Q: What does PET-OMAD-S (machine-learned potential) give for BaGa3Al (I4mm)?
A: The formation energy per atom is -0.4 eV/atom.

Task: estimate the PBEsol result for In2Al3N5 (R-3m) (+2% uniaxial strain along [11-20], other dimensions held).
Answer: E_strain 5.038 meV/atom and axial stress under uniaxial loading (tensile positive) 8.142 GPa